Computed values

Ba$_{2}$Mg(BO$_{3}$)$_{2}$ in R-3m; r2SCAN; theoretical lowest direct bandgap 5.62 eV